Computed values

[RPBE] TiN (space group P63/mmc), on the lattice of ZrN (remark: doubtful): average electron speed at the Fermi level = 2.844 10⁵ m/s
[revPBE+D3] InAlNSb (space group R3m) (remark: doubtful): average electron speed at the Fermi level = 4.316 10⁵ m/s
[PBEsol] hexagonal Ni₂OS (space group P-6m2), P = 10 GPa (remark: doubtful): average electron speed at the Fermi level = 2.526 10⁵ m/s
[LAK] orthorhombic MoAg (space group Cmmm), uniaxial strain ε = +2% along [001] (remark: doubtful): average electron speed at the Fermi level = 5.338 10⁵ m/s
[PBEsol] hexagonal ordered In₀.₅Al₀.₅P (space group P-6m2): average electron speed at the Fermi level = 3.720 10⁵ m/s, Voigt–Reuss–Hill shear modulus = 16.13 GPa, VRH Young's modulus = 45.10 GPa, Poisson's ratio (Hill) = 0.398, vL (polycrystal) = 4.989 km/s, transverse sound velocity vt of the polycrystalline aggregate = 2.053 km/s
[PBE] rhombohedral PtCoOSe (space group R3m), uniaxial strain ε = +1.5% along [1-100]: average electron speed at the Fermi level = 3.135 10⁵ m/s, strain energy = 0.969 meV/atom, uniaxial normal stress (compression negative) = 1.613 GPa
[PBE+D3(BJ)] alpha′-Ag3In (space group Pm-3m), +0.8% biaxial strain in the (111) plane: average electron speed at the Fermi level = 12.08 10⁵ m/s, half-trace of the in-plane stress tensor (compression negative) = 0.711 GPa
[r2SCAN+rVV10] ZrVN2 (space group P-6m2) (remark: doubtful): average electron speed at the Fermi level = 3.127 10⁵ m/s
[PBEsol] BiIn (space group P4/mmm) (remark: doubtful): average electron speed at the Fermi level = 9.802 10⁵ m/s
[r²SCAN] ZrTe (space group Fm-3m) (remark: doubtful): average electron speed at the Fermi level = 6.361 10⁵ m/s
[r²SCAN] trigonal InGaNSb (space group P3m1), (0001) plane strained biaxially by -1% (remark: doubtful): average electron speed at the Fermi level = 4.631 10⁵ m/s
[revTPSS] B2 CoTi (space group Pm-3m): average electron speed at the Fermi level = 3.949 10⁵ m/s, largest local magnetic moment (spin contribution) = 1.007 μ_B
[LDA] monoclinic ordered Ga₀.₅Al₀.₅ (space group C2/m), (001) plane strained biaxially by +1%: average electron speed at the Fermi level = 12.90 10⁵ m/s
[LDA] L11 NiCu: average electron speed at the Fermi level = 3.692 10⁵ m/s
[LDA] NaCl-type gadolinium bismuthide, +1.6% (111) biaxial strain, out-of-plane dimension fixed: average electron speed at the Fermi level = 7.001 10⁵ m/s, largest local magnetic moment (spin contribution) = 7.054 μ_B
[PBE] cubic CdAl (space group Pm-3m) (remark: doubtful): average electron speed at the Fermi level = 15.36 10⁵ m/s
[PBE] hexagonal vanadium mononitride (VN) (space group P-6m2), constrained to the NbN lattice: average electron speed at the Fermi level = 1.933 10⁵ m/s
[PBEsol] trigonal HfMoN₂ (space group P-3m1), uniaxial strain ε = +2.25% along [1-100] (remark: doubtful): average electron speed at the Fermi level = 3.492 10⁵ m/s
[PBE] monoclinic MnFeCo₂ (space group P2/m): average electron speed at the Fermi level = 2.696 10⁵ m/s, DOS spin polarization near EF = -5.37 %, largest local magnetic moment (spin contribution) = 2.618 μ_B
[rSCAN] TiWN2 (space group P-6m2), at 4 GPa: average electron speed at the Fermi level = 2.304 10⁵ m/s
[PBE] Mg2PdZn (space group P4/mmm) (remark: doubtful): average electron speed at the Fermi level = 10.13 10⁵ m/s
[PBE] L12 VPt₃, (111) plane strained biaxially by -0.5% (remark: doubtful): average electron speed at the Fermi level = 2.546 10⁵ m/s
[PBE] B2 zirconium cobalt: average electron speed at the Fermi level = 4.113 10⁵ m/s, DOS spin polarization near EF = 33.72 %, largest local magnetic moment (spin contribution) = 1.056 μ_B
[PBEsol] orthorhombic VNiCu (space group Imm2), uniaxial strain ε = -1.5% along [001]: average electron speed at the Fermi level = 3.611 10⁵ m/s, strain energy = 2.322 meV/atom, uniaxial normal stress (compression negative) = -4.381 GPa
[PBE] trigonal ordered W₀.₅Mo₀.₅N (space group P3m1) (remark: doubtful): average electron speed at the Fermi level = 3.112 10⁵ m/s
[PBEsol] tetragonal TaCo₂Ag (space group P4/mmm): average electron speed at the Fermi level = 4.213 10⁵ m/s
[revPBE] NbTa2 (space group P-3m1), on the lattice of NbW2 (remark: doubtful): average electron speed at the Fermi level = 4.088 10⁵ m/s
[PBEsol] body-centered cubic elemental silver: average electron speed at the Fermi level = 13.91 10⁵ m/s, C11 = 111.9 GPa, C12 = 119.6 GPa, C44 = 75.25 GPa
[PW91] PdIr (space group R-3m), +1.2% biaxial strain in the (0001) plane: average electron speed at the Fermi level = 4.135 10⁵ m/s
[LDA] 1T-platinum ditelluride, P = 1.5 GPa (remark: doubtful): average electron speed at the Fermi level = 5.979 10⁵ m/s
[r²SCAN] L12 TiPt₃ (space group Pm-3m): average electron speed at the Fermi level = 2.851 10⁵ m/s, Voigt–Reuss–Hill shear modulus = 118.8 GPa, VRH Young's modulus = 309.1 GPa, C11 = 375.4 GPa, C12 = 201.9 GPa, C44 = 146.6 GPa
[PBE] orthorhombic HfWSiC (space group Pmmm) (remark: doubtful): average electron speed at the Fermi level = 5.015 10⁵ m/s